Computed values

HSE06@PBE gives a (110)-oriented film of indium(III) antimonide (thickness ≈ 12 Å, P substituted for the outermost Sb) a computed E_g of 0.7 eV.
GGA-PBE predicts that a neutral germanium-on-silicon antisite in ordered Ge0.875Si0.125 (Amm2) (32-atom simulation cell, Si-rich chemical potentials) has a formation enthalpy of -0.1 eV.
DFT-LDA gives a (11-20)-oriented barium disilicide surface (P6/mmm) (4.1 Å thick film) a specific surface energy of 0.7 J/m^2.
GGA-PBEsol gives a neutral cobalt-on-zirconium antisite in ZrCo2 (Fd-3m) (24-atom supercell) a near-Fermi-level density of states (DOS, window half-width ≈ 0.4 eV) of 1.349 states/eV per atom, a spin polarization around the Fermi energy of -28.50 % and a maximum local spin moment of 1.154 μB.
GGA-PBEsol gives chlorine substituting for oxygen (2-fold site) in wolframite-type zinc tungstate (1 in every 16 substituted) a substitution energy E_sub of 3.3 eV.
vdW-DF-cx gives a neutral carbon vacancy (site 2 of 3) in TiTaNbC3 (Imm2) (30-atom supercell) a near-Fermi-level density of states (DOS, window half-width ≈ 0.4 eV) of 0.309 states/eV per atom.
GGA-PBE predicts that a (100)-oriented zirconium dioxide surface (P4_2/nmc) (3.6 Å thick film) has an average nearest-neighbor distance ⟨d_NN⟩ of 1.994 angstrom, a film thickness (nucleus to nucleus) of 1.891 angstrom and a smallest interatomic separation of 1.994 angstrom.
GGA-PBE predicts that PtNiAl4 (I422) has an a of 6.024 angstrom and a c of 5.051 angstrom.
GGA-PBE predicts that a neutral cesium vacancy in CsSb2S4 (P-1) (28-atom supercell, elemental reference states) has a formation enthalpy of 3.1 eV.
GGA-PBEsol predicts that RuNiSi4 (P4/mmm) has a near-Fermi-level density of states (DOS, window half-width ≈ 0.2 eV) of 0.344 states/eV per atom.
GGA-PBE predicts that a 2D slab of MoWP2Br2 has an a of 3.263 angstrom, an average nearest-neighbor distance ⟨d_NN⟩ of 2.503 angstrom, a vertical height h between the lowest and highest atoms of 3.450 angstrom, an average distance from Mo to its 6 nearest neighbors of 2.549 angstrom and an average distance from W to its 6 nearest neighbors of 2.549 angstrom.
GGA-PBE gives ordered Mg5Al1.5In0.5 (Cm) a V/N of 22 A^3/atom.